Simulation summary

compound, case, theory, remark, relative activation energy for vacancy hopping vs Ru (barrier difference less binding) [eV]
Bi_Ru in a-Ru₅₀Zr₅₀, unweighted average over sites, RPBE on r²SCAN geometries, the same calculation in r2SCAN missed its lab check; a learned potential made the glass; only 2 sites gave a value; sites were chosen for an easy hop of the host's atom, -0.68